DFT results

HSE06 predicts that the Ge(Si)-V(Si) associate in Si (charge +1, spin 1/2, about Cs symmetry, nucleus: Si with 3 Si at 2.34 to 2.37 Å and 1 Ge at 2.40 Å, 5.99 Å from the atom with the most spin) (remark: sensitive to the k-mesh) has a net unpaired spin inside the atomic Voronoi polyhedron of 0.028 electrons, a s-projected spin magnetization within the atom's PAW sphere of 0.002 electrons and a Np↑ − Np↓ in the atom's PAW sphere of 0.011 electrons. PBEsol on HSE06 geometries gives Fe(i) in α-quartz SiO2 (charge +2, spin 2, about C1 symmetry, nucleus: Si with 4 O at 1.58 to 1.67 Å, 2.85 Å from the atom with the most spin, mean of 2 alike) a net unpaired spin inside the atomic Voronoi polyhedron of 0.002 electrons. r²SCAN on HSE06 geometries predicts that the F(C)-P(Si) associate in 4H-SiC (space group P6_3mc) (4H polytype, charge +1, spin 1/2, on the hexagonal site of Si and the quasi-cubic site of C, about C1 symmetry, nucleus: Si with 4 C at 1.88 to 1.91 Å, 3.09 Å from the atom with the most spin) has a net unpaired spin inside the atomic Voronoi polyhedron of 0.011 electrons. r²SCAN on HSE06 geometries predicts that the V(N)-H(i) associate in sinoite (Si2N2O) (charge -1, spin 1/2, about C1 symmetry, nucleus: Si with 1 H at 1.54 Å, 1 O at 1.66 Å and 2 N at 1.78 to 1.81 Å, with the most spin) (remark: this charge is never the stable one) has a net unpaired spin inside the atomic Voronoi polyhedron of 0.252 electrons. PBEsol on HSE06 geometries gives a vacancy of Hf next to a vacancy of O in HfO2 (space group Pca21) (charge -3, spin 1/2, on the O site with 3 Hf at a mean 2.10 Å, about C1 symmetry, nucleus: Hf with 6 O at 2.02 to 2.24 Å, with the most spin) (remark: the electron may be partly the host's own) a net unpaired spin inside the atomic Voronoi polyhedron of 0.304 electrons. DD-PBE0 on HSE06 geometries gives interstitial Ti in β-Si3N4 (space group P63/m) (charge 0, spin 1, about Ci symmetry, nucleus: Ti with 6 N at 2.44 to 2.46 Å and 6 Si at 2.71 to 2.81 Å, part of the defect and with the most spin) (remark: this charge is never the stable one) a net unpaired spin inside the atomic Voronoi polyhedron of 1.616 electrons.